Calculated properties

| Compound | Symmetry | Functional | Enthalpy of formation [eV atom⁻¹] |
|---|---|---|---|
| orthorhombic Mg2CuLaSe4 | Cmcm | r²SCAN | -1.46 |
| orthorhombic ZrSr2GeS5 | Cmc2_1 | r²SCAN | -1.68 |
| cubic AlRhNiSc | F-43m | r²SCAN | -0.84 |
| LaCe2RhPd2Pb3 | Amm2 | r²SCAN | -0.80 |